1. atomic N overlayer on Ru(101̄1), 4.5 N atoms/nm²: r²SCAN+rVV10 on rescaled rev-vdW-DF2 geometries (remark: the same calculation in rev-vdW-DF2 missed its lab check on pure metals) mean adsorption energy per N atom (N taken from gaseous NH3 minus 3/2 H2, negative if exothermic) -0.10 eV
2. a layer of atomic N on the Si-terminated NbSi2(10-12) surface, 9.8 N atoms/nm²: r²SCAN+rVV10 on rescaled rev-vdW-DF2 geometries (remark: the same calculation in rev-vdW-DF2 missed its lab check on pure metals; the layer reconstructs the surface, and other reconstructions may be lower) mean adsorption energy per N atom (N taken from gaseous NH3 minus 3/2 H2, negative if exothermic) 0.06 eV